Computed values

DFT (r2SCAN) gives rhombohedral lead scandium bismuth oxide Pb2ScBiO6 (R-3, no. 148) (uniaxial ε_[0001] = +1.5%, ε_⊥ = 0) an energy relative to the unstrained cell of 1.249 meV/atom and a uniaxial stress, positive in tension of 2.342 GPa.

DFT (PBEsol) gives cubic zinc cadmium telluride ZnCd3Te4 (Pm-3m, no. 221) a Poisson's ratio (Hill average) of 0.328, a longitudinal speed of sound in a polycrystal of 3.477 km/s, a transverse speed of sound in a polycrystal of 1.760 km/s and an elastic Debye temperature of 198.3 K.